Computed values

When the neutral point defect Ag_Ge in orthorhombic ordered AgSn0.5Ge0.5Te2 (No. 42) (cell size N_atoms = 32) is calculated with PBEsol, the density of states within about 0.4 eV of the Fermi level is 0.373 states/eV per atom.
We ran r2SCAN+SOC on the point defect K_Zr (6-fold site) in hexagonal zirconium(II) oxide (1 in every 18 substituted) and found that its density of states within about 0.4 eV of the Fermi level is 0.243 states/eV per atom.
We ran HISS on the point defect Cu_Co in tetragonal Ta4RhCo (No. 124) (1 in every 4 substituted) and found that its density of states within about 0.4 eV of the Fermi level is 0.577 states/eV per atom.
We ran PBEsol on triclinic ordered Zr1.5Ti0.5MoN3 (No. 2) and found that its density of states within about 0.4 eV of the Fermi level is 0.421 states/eV per atom.
When the neutral point defect Zr_Cu in tetragonal HfZr2Cu (No. 123) (cell size N_atoms = 32) is calculated with PBEsol, the density of states within about 0.4 eV of the Fermi level is 0.996 states/eV per atom.
We ran r2SCAN+SOC on the neutral point defect V_Ga (next to 4 N) in orthorhombic InGa2N2As (No. 44) (cell size N_atoms = 30) and found that its density of states within about 0.4 eV of the Fermi level is 0.160 states/eV per atom.
When a neutral N interstitial in Ti2WGe2 (P4/mbm) (30-atom cell) is calculated with rev-vdW-DF2, the density of states within about 0.4 eV of the Fermi level is 0.544 states/eV per atom.
We ran SOGGA on the point defect Ge_C (next to 6 Ti) in rhombohedral Ti3TaC2 (No. 166) (1 in every 8 substituted) and found that its density of states within about 0.4 eV of the Fermi level is 0.702 states/eV per atom.
We ran OFR2 on hexagonal Ta4Rh3 (No. 191) and found that its density of states within about 0.4 eV of the Fermi level is 0.767 states/eV per atom.
When the neutral point defect C_i in trigonal Si5C3 (No. 156) (cell size N_atoms = 32) is calculated with r2SCAN, the density of states within about 0.4 eV of the Fermi level is 0.129 states/eV per atom.
When ScRhNiZn (F-43m) is calculated with WC, the density of states within about 0.4 eV of the Fermi level is 0.480 states/eV per atom.
When tetragonal Sr2Pd3AgBi4 (No. 115) is calculated with vdW-DF-cx, the density of states within about 0.4 eV of the Fermi level is 0.436 states/eV per atom.
When monoclinic Hf3TaSe4Te4 (No. 8) is calculated with MS1, the density of states within about 0.4 eV of the Fermi level is 0.339 states/eV per atom.
We ran PBEsol on the neutral point defect Zn_Au in rhombohedral BaAuZnIn (No. 160) (cell size N_atoms = 32) and found that its density of states within about 0.4 eV of the Fermi level is 0.648 states/eV per atom.
When orthorhombic Ba5RhAu2 (No. 55) is calculated with r2SCAN, the density of states within about 0.4 eV of the Fermi level is 0.683 states/eV per atom.
We ran v2-sregTM on orthorhombic Ta2W3C5 (No. 38) and found that its density of states within about 0.4 eV of the Fermi level is 0.503 states/eV per atom.
We ran r2SCAN on tetragonal ZrIr2Pd (No. 123) and found that its density of states within about 0.4 eV of the Fermi level is 0.661 states/eV per atom.
When tetragonal EuRu2P2 (No. 139) is calculated with r2SCAN (remark: doubtful: it relaxed to a cell whose proportions differ from the given one's by over 8%), the density of states within about 0.4 eV of the Fermi level is 0.947 states/eV per atom, the spin polarisation near the Fermi level is 67.50 % and the largest spin moment on one atom is 6.845 μB.
We ran PBEsol on a neutral N interstitial in C15 LuRh2 (Fd-3m) (24-atom cell) and found that its density of states within about 0.4 eV of the Fermi level is 0.731 states/eV per atom.
When Sc2PdCu (Fm-3m) is calculated with MS0, the density of states within about 0.4 eV of the Fermi level is 0.633 states/eV per atom.
We ran PBEsol+SOC on hexagonal Zr2Fe3Si (No. 194) and found that its density of states within about 0.4 eV of the Fermi level is 0.691 states/eV per atom, its largest spin moment on one atom is 1.650 μB and its largest orbital moment on one atom, in size is 0.048 μB.
When the point defect Mo_Au in tetragonal Nb3Au2 (No. 139) (1 in every 10 substituted) is calculated with HSEsol, the density of states within about 0.4 eV of the Fermi level is 0.520 states/eV per atom.
When a neutral H interstitial in Sr3Al2SnO9 (P-3m1) (45-atom cell) is calculated with rev-vdW-DF2, the density of states within about 0.4 eV of the Fermi level is 0.507 states/eV per atom.
When the point defect Ta_Al (site 2 of 2) in D022 vanadium trialuminide (1 in every 27 substituted) is calculated with r2SCAN, the density of states within about 0.4 eV of the Fermi level is 0.341 states/eV per atom.